ordered Hf<sub>0.25</sub>Ti<sub>0.75</sub>Ge [No. 47], sheared by +2.25% between the [100] and [010] axes by r²SCAN → average nearest-neighbor distance 2.632 Å, minimum first-shell distance around Ti 2.598 Å, maximum distance from Ti to its first-shell neighbors 3.072 Å
Ge<sub>4</sub>SiC [No. 156], -3% biaxial strain parallel to (0001), zero out-of-plane strain by r²SCAN → average nearest-neighbor distance 2.181 Å, minimum first-shell distance around Ge 1.999 Å, maximum distance from Ge to its first-shell neighbors 2.382 Å
monoclinic In<sub>2</sub>Ge<sub>2</sub>O<sub>7</sub> by HSE (remark: doubtful: two programs disagree under PBEsol) → average nearest-neighbor distance 1.811 Å, minimum first-shell distance around O 1.721 Å, maximum distance from O to its first-shell neighbors 1.752 Å
Ba<sub>5</sub>In [No. 123], uniaxial [100] strain of +2%, laterally clamped by r²SCAN → average nearest-neighbor distance 4.006 Å, minimum first-shell distance around In 3.668 Å, maximum distance from In to its first-shell neighbors 3.668 Å